Within RPBE//rev-vdW-DF2, the reaction Rh(acac)(cod)* → Rh(cod)* + acac* on Rh(211) precovered with 5.6 CH3 per nm² (1.78 nm² cell, acac: acetylacetonate, cod: 1,5-cyclooctadiene) (remark: the barrier may be too high, as the path starts above the reactants' lowest state; the clean surface was searched harder than the layer; DFT didn't follow the whole path; the top lies below the separated reactants or products) is found to have an energy of the transition state less that on the clean surface, both relative to the gas of 3.14 eV.
CH₃CH₂I* dissociation into CH₃CHI* + H* on the Ru(0001) surface at an acac coverage of 2.5 nm⁻² (1.59 nm² cell, acac: acetylacetonate) was studied in optB88-vdW//rev-vdW-DF2 (remark: the same calculation in rev-vdW-DF2 missed its lab check on clean surfaces' barriers; the barrier may be too high, as the path starts above the reactants' lowest state; the clean surface's cell may differ in width; the clean surface's value is doubtful), where its energy of the transition state less that on the clean surface, both relative to the gas equals 1.33 eV.
the reaction Ir(cod)(Cp)* → Ir(Cp)* + cod* on Ir(111) precovered with 1.2 (Cp) per nm² (1.61 nm² cell, cod: 1,5-cyclooctadiene) was studied in optB88-vdW//rev-vdW-DF2 (remark: the same calculation in rev-vdW-DF2 missed its lab check on clean surfaces' barriers; a stray imaginary mode, so a lower structure may lie near; DFT didn't follow the whole path; it binds differently on the clean surface; the clean surface's value is doubtful), where its energy of the transition state less that on the clean surface, both relative to the gas equals 0.50 eV.
the reaction HCHO* → HCO* + H* on Mo(110) precovered with 2.3 (Cp) per nm² (1.75 nm² cell) was studied in RPBE//rev-vdW-DF2 (remark: the clean surface's cell may differ in width), where its energy of the transition state less that on the clean surface, both relative to the gas equals 0.23 eV.
Within optB88-vdW//rev-vdW-DF2, the surface reaction Si₃H₈* → SiH₃SiH₂SiH₂* + H* on silicon-terminated tetragonal MoSi₂(112) precovered with 1.8 C₆H₆/nm² (1.65 nm² cell) (remark: the same calculation in rev-vdW-DF2 missed its lab check on clean surfaces' barriers; the clean surface's cell may differ in width) is found to have an energy of the transition state less that on the clean surface, both relative to the gas of 0.25 eV.
Within optB88-vdW//rev-vdW-DF2, Si₂H₆(ad) → 2 SiH₃(ad) on Si-terminated Mo₃Si(110), precovered with 7.4 Br per nm² (1.35 nm² cell) (remark: the same calculation in rev-vdW-DF2 missed its lab check on clean surfaces' barriers; the saddle has no imaginary mode on a rigid slab; the layer rearranges into a higher form than its reference, and a lower one may exist; the saddle is mainly another motion than the bond's breaking; it binds differently on the clean surface; the clean surface's value is doubtful) is found to have an energy of the transition state less that on the clean surface, both relative to the gas of 4.60 eV.
the decomposition of AlH(CH₃)₂* to Al(CH₃)₂* + H* over aluminum-terminated RuAl(100) with preadsorbed oxygen (16.7 atoms/nm²) (1.07 nm² cell) was studied in RPBE//rev-vdW-DF2 (remark: the layer has a lower arrangement that the search missed; the surface itself rearranges; the layer rearranges into a lower form than its reference; only an estimate, as no saddle converged; it binds differently on the clean surface), where its energy of the transition state less that on the clean surface, both relative to the gas equals -0.90 eV.